DFT results

We ran r2SCAN+SOC on the Se_N defect (next to 3 Hf and 3 Zr) in Hf3Zr4TiN8 [No. 166] (1/16 substitution) and found that its electronic density of states near the Fermi level (within about 0.4 eV) is 0.342 states/eV per atom.

When Ta2CN [P-6m2] is calculated with HSE06, the electronic density of states near the Fermi level (within about 0.4 eV) is 0.399 states/eV per atom.

We ran r2SCAN+SOC on the Li_Au defect in PtPd2Au [No. 12] (1/9 substitution) and found that its electronic density of states near the Fermi level (within about 0.4 eV) is 1.120 states/eV per atom.

We ran HSE06 on GaGeSb [No. 164] and found that its electronic density of states near the Fermi level (within about 0.4 eV) is 0.051 states/eV per atom.

We ran HSE12 on the neutral V_Ba defect in Ba2CaBiO6 [No. 148] (30-atom supercell) and found that its electronic density of states near the Fermi level (within about 0.4 eV) is 0.616 states/eV per atom.

When F substituting for N in LaRh2Si2N [I4/mmm] (1 in 5) is calculated with HSE06, the electronic density of states near the Fermi level (within about 0.4 eV) is 0.242 states/eV per atom.

When PdPtSb2 [No. 164] is calculated with PBEsol, the electronic density of states near the Fermi level (within about 0.4 eV) is 0.505 states/eV per atom.

When the neutral Se_Sb defect (next to 1 S) in Sb6S2Se2Te5 [No. 2] (30-atom supercell) is calculated with r2SCAN+D3(BJ), the electronic density of states near the Fermi level (within about 0.4 eV) is 0.150 states/eV per atom.

We ran HSE06 on Al substituting for Fe (16-fold site) in HfFe5 [F-43m] (1 in 20) and found that its electronic density of states near the Fermi level (within about 0.4 eV) is 0.406 states/eV per atom, its spin polarisation near the Fermi level is -24.45 %, its cell spin magnetic moment is 44.56 μ_B and its maximum spin magnetic moment on a single atom is 3.121 μ_B.

We ran PBEsol on Zr9Mo3PdRh5 [No. 162] (near pair) and found that its electronic density of states near the Fermi level (within about 0.4 eV) is 0.625 states/eV per atom and its pair binding energy (negative = bound) is 0.000 eV.

We ran PBEsol on K3Cu2O4 [No. 63] and found that its electronic density of states near the Fermi level (within about 0.4 eV) is 0.307 states/eV per atom, its spin polarisation near the Fermi level is 47.97 % and its maximum spin magnetic moment on a single atom is 0.361 μ_B.

We ran r²SCAN on a neutral Hf vacancy (6-fold site) in Hf3Co4Si4 [Immm] (33-atom cell) and found that its electronic density of states near the Fermi level (within about 0.4 eV) is 0.644 states/eV per atom.

When Sc2Zr6SO [No. 225] is calculated with r²SCAN, the electronic density of states near the Fermi level (within about 0.4 eV) is 0.693 states/eV per atom, the polycrystalline shear modulus in the Voigt-Reuss-Hill approximation is 59.15 GPa, the VRH Young's modulus is 151.3 GPa, the mixing energy relative to ScZr3O and ScZr3S in the Pm-3m structure is -60.74 meV atom⁻¹, the Poisson's ratio from the Hill-averaged bulk and shear moduli is 0.279 and the speed of sound (longitudinal, polycrystalline) is 5.968 km s⁻¹.

We ran TASK on the neutral Ni_Pd defect in ScPdNiGa [No. 216] (32-atom supercell) and found that its electronic density of states near the Fermi level (within about 0.4 eV) is 0.541 states/eV per atom.

When the neutral V_Ag defect in CaPd2Ag4 [No. 139] (28-atom supercell) is calculated with HSE06, the electronic density of states near the Fermi level (within about 0.4 eV) is 0.258 states/eV per atom.

When the Cu_Pd defect in L12 FePd3 (1/24 substitution) is calculated with HSE12, the electronic density of states near the Fermi level (within about 0.4 eV) is 0.296 states/eV per atom, the spin polarisation near the Fermi level is -15.60 %, the cell spin magnetic moment is 36.22 μ_B and the maximum spin magnetic moment on a single atom is 3.914 μ_B.

We ran HSE06 on Al substituting for Ni (next to 1 Ge, 3 Ni, 6 Ru and 4 Si) in Ru2Ni5Ge2Si2 [P3m1] (1 in 15) and found that its electronic density of states near the Fermi level (within about 0.4 eV) is 0.277 states/eV per atom.

When the S_Te defect in V2Te [No. 129] (1/8 substitution) is calculated with LDA, the electronic density of states near the Fermi level (within about 0.4 eV) is 0.852 states/eV per atom.

When BaAg2ZnF8 [No. 2] is calculated with optPBE-vdW, the electronic density of states near the Fermi level (within about 0.4 eV) is 0.403 states/eV per atom.

When the neutral B_i defect in YCu11Zn [No. 2] (26-atom supercell) is calculated with PBEsol, the electronic density of states near the Fermi level (within about 0.4 eV) is 0.410 states/eV per atom.

When FeCo2Ni [No. 156] is calculated with SOGGA, the electronic density of states near the Fermi level (within about 0.4 eV) is 1.078 states/eV per atom, the spin polarisation near the Fermi level is -51.53 % and the maximum spin magnetic moment on a single atom is 2.470 μ_B.

We ran HSE06 on IrPtNi4Al6 [No. 1] and found that its electronic density of states near the Fermi level (within about 0.4 eV) is 0.258 states/eV per atom.

We ran LDA on VO2 [No. 2] and found that its electronic density of states near the Fermi level (within about 0.4 eV) is 0.450 states/eV per atom, its spin polarisation near the Fermi level is 90.87 % and its maximum spin magnetic moment on a single atom is 1.752 μ_B.

We ran PBEsol on the Cu_Ru defect (site 3 of 3) in Ca2Ru3CoB4 [No. 115] (1/12 substitution) and found that its electronic density of states near the Fermi level (within about 0.4 eV) is 0.462 states/eV per atom.